Computed values

Q: What does HSE06 give for Ge→In substitution at the NiGe(212)/Ge(001) junction interface (1.55×10¹⁴ per cm²) (remark: an idealized interface; the same calculation in r2SCAN failed its lab check)?
A: The electron barrier is 0.65 eV and the hole barrier is 0.09 eV.

Task: estimate the r²SCAN+rVV10 result for cubic BaZrO3 (100) deposited on β-Mo2N (001) (remark: carriers leaked into the film; this method missed its lab check).
Answer: electronic permittivity of the film along the normal 4.51

Q: What does r2SCAN give for a VGe2 contact to 6H-SiC (0001)?
A: The interface energy is 2.06 J/m².

Task: estimate the r2SCAN result for LaPd5 on InAlAs2(001).
Answer: interface energy -0.10 J/m²

Q: What does r2SCAN give for Sn on diamond(110)?
A: The interface energy is 3.80 J/m².

Task: estimate the r²SCAN with HSE06 band edges result for a Ru3Co electrode on a-HfO2 (remark: a learned potential made the glass; doubtful).
Answer: hole barrier 3.414 eV

Q: What does r²SCAN+rVV10 give for tetragonal LaOF (001) deposited on orthorhombic perovskite SrRuO3 (010) (remark: an idealized interface; this method failed its lab check)?
A: The inverse interface capacitance with frozen ions is 0.2 m²/F and the added equivalent oxide thickness with frozen ions is 0.1 Å.

Task: estimate the r2SCAN result for Sb on the shared Ge/Si sublattice at the interface of NiSi0.5Ge0.5(010) with Si0.5Ge0.5(001) (1.62×10¹⁴ per cm²) (remark: an idealized interface; this method failed its lab check).
Answer: shift of the electron barrier (doped less clean) -0.17 eV

Task: estimate the r²SCAN+rVV10 result for the interface between Pb (001) and N-ended antiperovskite-type Ti3AlN (001).
Answer: work of separation 1.43 J/m², work of adhesion (at most twice the metal's surface energy) 0.93 J/m², contact angle 0 degrees and spacing 2.23 Å

Task: estimate the r²SCAN+rVV10 with HSE06 band edges result for cubic CsF (100) on top of cubic ZnS (110).
Answer: valence offset (film less substrate) -1.62 eV and conduction offset (film less substrate) 2.32 eV

Q: What does r²SCAN+rVV10 give for C49 ZrSi2 (010) deposited on orthorhombic BaTiO3 (100) (remark: this method failed a lab check: work of separation)?
A: The work of separation is 2.34 J/m².

Q: What does r²SCAN with HSE06 band edges give for a TaSi2 contact to AlSb (001) (remark: this method failed a lab check: a barrier's change between two contacts on one III–V crystal; this method failed a lab check: a barrier's change between two nitrides or other such compounds on Si or Ge)?
A: The electron barrier is 0.98 eV and the hole barrier is 0.59 eV.

Q: What does r²SCAN+rVV10 give for hexagonal Zr (0001) deposited on hexagonal CaP (10-10)?
A: The shortest distance across is 2.64 Å and the interface dipole is 1.90 eV.

Task: estimate the r²SCAN+rVV10 with HSE06 band edges result for the cubic TbHg (100)/cubic MgAl2O4 (100) interface (remark: this method failed a lab check: a barrier's change between two metals on one substrate; 4f levels left out).
Answer: electron barrier 1.94 eV and hole barrier 5.33 eV

Task: estimate the r2SCAN result for a TiSi contact to 4H-SiC (0001).
Answer: interface energy 1.89 J/m²

Q: What does r²SCAN+rVV10 give for I-42d CdSnAs2(110) on I-42d CdSnP2(110) (remark: not checked against measurements)?
A: The valence offset (film less substrate) is 0.29 eV and the conduction offset (film less substrate) is -0.53 eV.

Q: What does r²SCAN+rVV10 give for monolayer SnS on RuAl(110)?
A: The unrelaxed work of separation is 1.585 J/m², the spacing is 2.464 Å, the work function of the contact is 4.804 eV and the change of vacuum level on adding the sheet is -0.694 eV.

Q: What does r²SCAN+rVV10 give for the PdBi2/1L MoSi2N4 junction?
A: The unrelaxed work of separation is 0.308 J/m², the spacing is 3.618 Å, the work function of the contact is 3.850 eV and the change of vacuum level on adding the sheet is -0.205 eV.

Task: estimate the HSE06 result for Si→As substitution at the PdSi(001)/Si(111) junction interface (1.3×10¹⁴ per cm²) (remark: an idealized interface; the same calculation in r2SCAN failed its lab check).
Answer: energy relative to the main interface site (in place of Si, in the interior of Si) 0.64 eV, energy relative to the main interface site (in place of Si, in the third atomic layer of Si) 0.23 eV, energy relative to the main interface site (in place of Si, in the first atomic layer of Si) 0.03 eV, energy relative to the main interface site (in place of Si, in the first atomic layer of PdSi) 0.00 eV and energy relative to the main interface site (in place of Si, in the interior of PdSi) 0.72 eV

Task: estimate the r²SCAN+rVV10 result for hexagonal AlN (11-20) deposited on orthorhombic BiVO4 (010).
Answer: work of separation 2.12 J/m², shortest distance across 1.79 Å and interface dipole -1.08 eV

Task: estimate the r²SCAN+rVV10 result for the interface between Cr (110) and HfO2 (001) (baddeleyite type) (remark: this method failed a lab check: a work of adhesion's change between two substrates).
Answer: work of separation 2.17 J/m², work of adhesion (at most twice the metal's surface energy) 2.17 J/m² and contact angle 108 degrees

Q: What does r²SCAN+rVV10 give for the interface between CuPd (110) and Ti-ended 211 MAX-type Ti2AlC (0001)?
A: The spacing is 2.17 Å.

Q: What does r²SCAN+rVV10 give for I4/mmm In(101) on R-3m Sr3V2O8(0001)?
A: The shortest distance across is 2.46 Å and the interface dipole is 2.12 eV.

Task: estimate the r²SCAN+rVV10 result for tetragonal MnAl (001) deposited on tetragonal Y2BiO2 (001).
Answer: work of separation 2.71 J/m² and shortest distance across 2.79 Å